Computed values

rev-vdW-DF2 predicts that SiH2OCH3/HfSi(210) (Si termination, lattice parameters b < c < a) has a minimum adsorbate–surface O–Hf distance of 2.25 Å, a shortest bond from adsorbate Si to surface Si of 2.33 Å, a minimum adsorbate–surface Si–Hf distance of 2.78 Å, a minimum adsorbate–surface H–Hf distance of 2.09 Å, an internal C-H bond length of the adsorbate of 1.10 Å and an internal C-O bond length of the adsorbate of 1.45 Å.